Simulation summary

Mn<sub>2</sub>AsTe (P-6m2), double counting: fixed, bands: r2scan, kelvin: 600 by r2SCAN+DMFT at 600 K with a fixed double counting, paramagnetic -> E<sub>g</sub> (DMFT, paramagnetic) 0.0 eV, largest screened local moment along one axis from paramagnetic DMFT 3.70 μB, largest DMFT instantaneous local moment m<sub>inst</sub> along the spin quantisation axis 3.85 μB
ZnMo<sub>4</sub>O<sub>8</sub> (C2) by r2SCAN+U -> E(lowest non-altermagnetic order) − E(lowest altermagnetic order) -28.7 meV per magnetic atom
MnFeIn<sub>2</sub>O<sub>6</sub> (P2<sub>1</sub>/c) by r2SCAN -> maximum magnetic moment on an individual atom 3.83 μB, magnetisation μ<sub>0M</sub> 0.00 T, energy of the lowest non-ferromagnetic order relative to the ferromagnetic state -112 meV per magnetic atom
Co<sub>2</sub>WN<sub>2</sub> (P6<sub>3</sub>/mmc) by the learned potential PET-OMATPES, at its own relaxed structure and not DFT's -> equilibrium volume predicted by a machine-learned interatomic potential 10.23 Å³/atom, MLIP formation energy (MLIP-relaxed structures) -0.157 eV per atom, MLIP energy above competing phases (MLIP-relaxed structures) 94 meV per atom
KCN (P41) by r2SCAN -> G-modulus 5 GPa, E 14 GPa
HfWO<sub>4</sub> (Pmn2<sub>1</sub>) by r2SCAN -> calculated smallest direct gap 1.10 eV
Mn<sub>2</sub>Co<sub>4</sub>SbAs (P4/mmm) by r2SCAN -> density 8.96 g/cm3, energy relative to the most stable decomposition products 40 meV per atom, crystal binding energy relative to isolated atoms 4.01 eV per atom, N(E<sub>F</sub>) 0.22 per eV per atom
Ba<sub>3</sub>NiTe<sub>4</sub> (Pmmn) by r2SCAN -> density 5.43 g/cm3, energy relative to the most stable decomposition products 40 meV per atom, crystal binding energy relative to isolated atoms 4.08 eV per atom, N(E<sub>F</sub>) 0.12 per eV per atom
LuRu (Pm-3m) by r2SCAN -> compression modulus 136 GPa
Ni<sub>2</sub>ZnAs<sub>2</sub> (P-6m2) by r2SCAN+rVV10 -> E<sub>form</sub> -0.23 eV per atom
InGe<sub>3</sub>N<sub>5</sub> (Pc) by r2SCAN -> density 5.60 g/cm3, energy relative to the most stable decomposition products 34 meV per atom, crystal binding energy relative to isolated atoms 4.34 eV per atom
Zr3RuB4 (Pmmm) by r2SCAN -> G-modulus 167 GPa, E 401 GPa
InCr2Mo5O12 (R3) by r2SCAN+U -> maximum magnetic moment on an individual atom 2.46 μB, magnetisation μ<sub>0M</sub> 0.15 T, energy of the lowest non-ferromagnetic order relative to the ferromagnetic state -158.5 meV per magnetic atom
CoPd5CuGaS2 (I-4m2) by r2SCAN -> calculated band gap 0.00 eV
Fe<sub>3</sub>CoAl<sub>4</sub> (P4/mmm) by r2SCAN+DMFT at 600 K with a fixed double counting -> magnetic-ion contribution to the states at the poorer edge of the DMFT gap (0 if there is no gap or a wide band sets it) 0.00 %
CuHgO<sub>2</sub> (P2<sub>1</sub>/c), element: Cu by PBEsol+U+V (U and V by linear response) -> maximum atomic moment m<sub>max</sub> within PBEsol+U+V 0.68 μB